According to vdW-DF2, EtCOOH adsorbed on bare Mo(110) (coverage 0.89 per nm², intact) has a shortest C_ads–Mo_surf bond distance of 2.27 angstrom. At the scalar-relativistic CCSD(T) level, an isolated Te⁰–Xe⁰ atom pair (lowest electronic state found, relative to the separate atoms) (remark: not checked against measurements) shows an energy relative to the separated atoms at R = 3.75 Å of 0.020 eV. At the HSE06 on r²SCAN geometries level, an O atom (bonded to 2 In, 1 Ga and 1 Zn; 3.01 Å from the defect) at an O vacancy holding two H (charge 0; as two H on metals; the missing O was bonded to 2 In, 1 Ga and 1 Zn; nearest metals Ga at 2.1 Å, In at 2.2 Å, Zn at 2.3 Å, In at 2.5 Å and Zn at 3.2 Å) in amorphous InGaZnO4 (remark: such values missed their lab check; a learned potential made the glass; the sign means little, as η is near 1) shows an oxygen-17 quadrupolar coupling C_Q of -1.77 MHz. At the PBEsol ΔSCF on r²SCAN+rVV10 geometries level, a surface Al atom (bonded to 6 Ni and 2 Al, and to 2 F of the adsorbate; 0.2 Å above the adsorbate-free surface's top heavy atom) beside reacted XeF2 (split into Xe (with no bond to the surface) and 2 × F (on Al)) on clean NiAl(110) (coverage 1.08 per nm²) (remark: its lab check passed, but had no case like this; its calibration, in a metal, may not carry over; other products may be lower) shows an EB(Al 2p3/2) (EF = 0, calibrated to one experimental line) of 73.55 eV. According to rev-vdW-DF2, anti-aligned bilayer PtSe₂ under interlayer sliding (initial stacking AbC AcB, final stacking AbC BaC) (at +2% biaxial strain, sites lettered from the bottom, anions in capitals) (remark: not checked against measurements) has a lattice constant set equal to that of the correspondingly strained monolayer of 3.787 angstrom, a change in the vacuum-to-vacuum electric potential difference, top minus bottom of -168.0 mV, a switchable P_2D (half the absolute change in vertical dipole per area) of 0.744 pC/m, a 2D elastic stiffness constant C11 of the monolayer of 68.0 N/m and a 2D elastic stiffness constant C12 of the monolayer of 15.3 N/m. At the r²SCAN level, nonstoichiometric wurtzite-type Zn₀.₆₇Mg₀.₃₃O in which 6.25% of the oxygen positions are left empty and uncompensated (stress-free, one quasi-random Zn32Mg16O45 cell) (remark: the same calculation in r2SCAN+rVV10 missed its lab check) shows a high-frequency dielectric constant perpendicular to the c axis of 3.94 and a high-frequency dielectric constant parallel to the c axis of 4.05. According to DD-r²SCAN, the Ge_C–Hᵢ center in carbon (Fd3̄m) (in its lowest form at each charge) has a lowest principal value of the defect elastic dipole, q = +1, Fermi energy at the valence-band maximum (expansion positive) of 36.5 eV, a median eigenvalue of Pij for q = +1 and EF = Ev (positive = lattice expansion) of 37.1 eV and a P_max(q = +1, EF = E_VBM), largest eigenvalue of the elastic dipole tensor (positive = expansion) of 58.2 eV. According to transition-state theory on optB88-vdW//r²SCAN+rVV10, the reaction HexSH → C6H13S* + H* (by S-H scission, opening one of the surface's Si-O bonds; HexSH = hexanethiol) on amorphous SiO2 with 4.1 OH per nm² (1.45 nm² cell, gas at 10 Pa) (remark: r2SCAN+rVV10 missed its lab check on sticking probabilities; a lower path may exist; one patch of a glass that a learned potential made; the product can fall back, so it assumes a further step that takes 1 s; the saddle covers only part of the step; the slab has a lower form; with estimated vibrations) has a base-10 logarithm of the per-site net rate in s⁻¹ at 150 °C, assuming no competing reactions of -11.5, a base-10 logarithm of the per-site net rate in s⁻¹ at 250 °C, assuming no competing reactions of -11.6, a base-10 logarithm of the per-site net rate in s⁻¹ at 350 °C, assuming no competing reactions of -12.0 and a base-10 logarithm of the per-site net rate in s⁻¹ at 450 °C, assuming no competing reactions of -12.4.